DFT results

[ωB97X-D3(BJ)] gaseous Co(CO)(NO)(NCMe), name: (acetonitrile)(carbonyl)(nitrosyl)cobalt: Hirshfeld charge on the Co atom = 0.09 e, Hirshfeld charge on the carbonyl ligand = -0.07 e, Hirshfeld charge on the nitrosyl ligand = -0.25 e, Hirshfeld charge on the acetonitrile ligand = 0.23 e
[r²SCAN] a Si dangling bond (backed by two Si and one O) near the interface of Al2O3 on Si(001), 0.6 Å into the Si from interface 1, the upper (001) face of Si against Al2O3, total charge 0, reaction: Si-H + HF → Si-F + H2 (remark: one path at one site in one model; not checked against measurements): energy of the initial state relative to the neutral passivated site alone and HF in the gas = -0.58 eV, energy of the transition state relative to the neutral passivated site alone and HF in the gas = 1.06 eV, energy of the final state relative to the neutral passivated site alone and HF in the gas = -0.39 eV, reaction energy from separated reactants to separated products = -1.14 eV
[r²SCAN with a full core hole] amorphous 1:3:6 indium-gallium-zinc oxide, O atom (neighbours Ga at 1.87 Å (which has 4 O), Zn at 1.96 Å (4 O), In at 2.17 Å (6 O), Zn at 2.24 Å (5 O)), quenched structure 3, no defects, broadening of 1 eV, energy axis shifted so the ZnO peak matches experiment (remark: such values missed their lab check; a learned potential made the glass): onset of the O K-edge absorption (where the cross-section reaches 0.25 Mb) = 532.12 eV, centroid of the O K-edge absorption (over 528 to 548 eV) = 538.71 eV, peak energy of the O K-edge absorption (1st of 2 peaks) = 534.7 eV, peak energy of the O K-edge absorption (2nd of 2 peaks) = 538.9 eV
[HSE06 on r²SCAN geometries] ZnO (P63mc) with B on 2.78% of the Zn sites (1.2×10²¹ cm⁻³), periodic array of neutral dopants, at the undoped r2SCAN lattice, no spin-orbit coupling (remark: not checked against measurements): shift of the valence band edge on doping (aligned at the host's cores) = -0.038 eV, spectral weight kept by the valence band edge = 85 %, share of the valence band edge on B = 0.0 %, shift of the conduction band edge on doping (aligned at the host's cores) = -0.206 eV, spectral weight kept by the conduction band edge = 97 %, share of the conduction band edge on B = 0.8 %
[ωB97X-D3(BJ)] gaseous CFClBrI⁻, doublet, anion of: bromochlorofluoroiodomethane: zero-point energy = 0.217 eV, lowest harmonic wavenumber = 54 cm-1, highest harmonic wavenumber = 1052 cm-1
[r²SCAN+rVV10] magnesium-doped Hf0.5Zr0.5O2, monoclinic P21/c polymorph, 6.25% cation-site substitution, 3.12% of O sites vacant as compensation, stress-free, Hf15Zr15Mg2O62 SQS supercell, one configuration: effective coordination number of O = 3.4, mean bond length of O = 2.127 Å
[r²SCAN ΔSCF on r²SCAN+rVV10 geometries] bare (110) face of RuAl, surface Al atom (bonded to 6 Ru and 2 Al, and to W of the adsorbate; 0.3 Å below the adsorbate-free surface's top heavy atom) beside intact adsorbed WCl5, surface coverage 1.00 nm⁻² (remark: its lab check passed, but had no case like this; its calibration, in a metal, may not carry over; at best metastable, as a reacted form is lower; may include a change of magnetic state): core-level Al 2p3/2 binding energy (from the Fermi level, calibrated to one measured line) = 71.39 eV
[HSE06 ΔSCF on r²SCAN+rVV10 geometries] β-Si3N4 (0001) surface without adsorbates, Cl atom (bonded to Al, and to Si of the surface) of intact adsorbed AlMe2Cl, surface coverage 0.67 nm⁻² (remark: not checked against measurements; the surface is metastable, as it has a lower form; at best metastable, as a reacted form is lower): core-level Cl 2p3/2 binding-energy shift (relative to Cl bonded to Al in gaseous AlMe2Cl) = 1.14 eV
[HSE06] corundum (Al2O3), As atom occupying an Al lattice site (As_{Al}), charge -3, spin 1/2, about C1 symmetry, nucleus: O with 4 Al at 1.83 to 2.00 Å, 2.89 Å from the atom with the most spin (remark: this charge is never the stable one): isotropic ¹⁷O hyperfine coupling a = -65.4 MHz, axial ¹⁷O hyperfine coupling b (A∥ = a + 2b) = -6.22 MHz, quadrupole coupling eQVzz/h of ¹⁷O = 2.21 MHz, field-gradient asymmetry η = 0.12, net spin on the atom (in its Voronoi cell) = 0.065 electrons, net s spin on the atom (in its PAW sphere) = 0.007 electrons
[ωB97X-D3(BJ)] gaseous HOF⁻, doublet, in loosely held pieces, anion of: hypofluorous acid: Hirshfeld charge on the O atom = -0.43 e, Hirshfeld charge on the H atom = 0.04 e, Hirshfeld charge on the F atom = -0.61 e, Hirshfeld spin population on the O atom = 0.97, Hirshfeld spin population on the H atom = 0.03, Hirshfeld spin population on the F atom = 0.00
[r²SCAN on r²SCAN+rVV10 geometries] Si27C18O45H54 model of organosilicate glass (SiCOH) with a methyl-to-silicon ratio of 2:3, reaction Si-CH3 + HCl → Si-Cl + CH4 of one molecule with one Si-CH3 bond, for one 1.85 Å Si–C bond selected for low product energy, attacked Si coordinated by 3 O and 1 C, leaving C by 3 H and 1 Si, at 111°, 111° and 111° to the breaking bond (remark: not checked against measurements; the glass is a bond-switching model): energy of the molecule beside the bond before it reacts (relative to the free gas and the empty glass) = -0.06 eV
[TASK] an O vacancy near the interface of amorphous ZrO2 on amorphous Al2O3, 3.0 Å into the amorphous Al2O3 from interface 1, at a site bonded to 3 Al (remark: one site in one model; a metastable level in HSE06; the same calculation in HSE06 missed its lab check): transition level above valence band of amorphous ZrO2 (+1/0) = 3.48 eV
[optB88-vdW//rev-vdW-DF2] the reaction CH2NH* → CHNH* + H* on Ru/Si-terminated CsCl-type RuSi(110) (remark: the same calculation in rev-vdW-DF2 missed its lab check): activation barrier from the adsorbed reactant = 0.76 eV, energy of the transition state relative to the gas-phase reactant = -0.43 eV
[HSE06] V_O with NH added, near the amorphous HfO2/amorphous In2O3 interface, 2.0 Å into the a-HfO2 from interface 1 (remark: one site in one model; not checked against measurements): binding energy (positive if bound) relative to a free NH radical (charge 0 before and after) = 5.06 eV
[r²SCAN+rVV10] otherwise H-covered Si(001) with a (2×1) reconstruction, reaction GeH3* + H* → GeH2* + H2(g) (elimination from an adsorbed fragment; the group's H leaves with the other site's H, and its Ge atom bonds to that site) at the two atoms of one dimer (Si-GeH3 and Si-H), 2.36 nm² slab cell (remark: the saddle may be that of another motion): zero-point correction to the activation barrier = -0.16 eV
[r²SCAN] alpha-quartz SiO2, Na interstitial (Na_{i}), total spin moment of 0 μB in the +1 charge state and 1 μB in the 0 charge state (remark: one charge is never the lowest (negative U); one vibration describes it poorly; from an extrapolated curve; such barriers missed their lab check, and real ones can be far lower): classical capture barrier from the configuration-coordinate curves (electron capture at charge +1) = 0.77 eV, Marcus capture barrier (electron capture at charge +1) = 0.71 eV, Marcus capture barrier (hole capture at charge 0) = 0.78 eV
[r²SCAN+rVV10] a shorted capacitor of polar (Pca21) Hf0.5Zr0.5O2 (111) between Ru(0001) electrodes, 6 cation planes thick, ordered alloy, hcp Ru strained to fit the film, abrupt single-domain model, polarization counted from cubic fluorite, with 1/4 O added for each outermost cation at its top interface, polarized toward the top interface (remark: not checked against measurements; includes any change in the interface's reconstruction): energy change from the stoichiometric interface (relative to O2 at 0 K, uncorrected) = -3.43 eV per O added
[one-shot HSE06 on r²SCAN+rVV10 orbitals and geometries] free-standing (10-10) film of 4 cation layers cut from hexagonal (P-3m1) La2O3, clean slab, indexed to a 3.9 × 3.9 × 6.1 Å bulk cell (remark: not checked against measurements; it may have no barrier to the lower form; only metastable): surface energy (mean of both faces) = 1.3 J/m², energy relative to the bulk hexagonal (P-3m1) phase = 494.6 meV per cation
[HISS] W_In with added H near the a-HfO2/a-In3GaZn2O8 interface, 6.6 Å into the a-In3GaZn2O8 from interface 1 (remark: one site in one model; not checked against measurements): binding energy (positive if bound) relative to a free H atom (charge +3 before and after) = 2.72 eV, binding energy (positive if bound) relative to a free H atom (Fermi level at the VBM of amorphous In3GaZn2O8) = 5.34 eV, binding energy (positive if bound) relative to a free H atom (Fermi level at mid-gap of amorphous In3GaZn2O8) = 3.74 eV, binding energy (positive if bound) relative to a free H atom (Fermi level at the CBM of amorphous In3GaZn2O8) = 2.38 eV
[r²SCAN] interstitial Sb in amorphous WN, geometry-optimized from the largest cavities, site average (remark: not checked against measurements; a learned potential made the glass; the glass settled further at some sites): solution energy (against bulk Sb) = 1.89 eV
[HISS] O interstitial in 4:1:1 (In:Ga:Zn) amorphous In-Ga-Zn oxide, at a site where it rests at charge 0 as a peroxide ion, with O bonded to In at 2.21 Å, In at 2.24 Å, and O bonded to In at 2.16 Å, In at 2.19 Å, In at 2.36 Å, Fermi level at the conduction band minimum, against ½O2 (remark: a learned potential made the glass; not checked against measurements, and a related check on crystals missed; a single hole may be bound too weakly; one site in one model; includes a lasting rearrangement of the glass): formation energy (charge -1) = 0.05 eV
[transition-state theory on PBEsol] single Mo atom adsorbed on a pseudomorphic Ru bilayer on Cu(111) (remark: not checked against measurements; the adatom is partly embedded, or the surface buckles under it; probably depends on the cell's size; the added element's arrangement is assumed; the prefactor is assumed, and may be tenfold off): rate per path of hopping in the easiest direction (25 °C) = 0.36 s⁻¹, rate per path of hopping in the easiest direction (100 °C) = 210 s⁻¹, rate per path of hopping in the easiest direction (250 °C) = 310000 s⁻¹, rate per path of hopping in the easiest direction (400 °C) = 1.9e+07 s⁻¹
[ωB97X-D3(BJ)] transition structure for gas-phase silyl-group transfer between VOCl3 and Si2H6 to form VO(SiH3)Cl2 and SiH3Cl, singlet reaction channel: magnitude of the imaginary frequency = 159 cm-1, V-Si distance (additional bond between the two reactants) = 2.77 Å, V-Si Mayer bond order (additional bond between the two reactants) = 0.25, total Hirshfeld charge on the first reactant's atoms = -0.22 e
[rev-vdW-DF2] AlCl3 on the (110) surface of molybdenum (remark: some starts fell apart, so it may be short-lived): shortest bond from adsorbate Al to surface Mo = 2.67 Å, shortest bond from adsorbate Cl to surface Mo = 2.73 Å, longest Al-Cl bond length within the adsorbate = 2.21 Å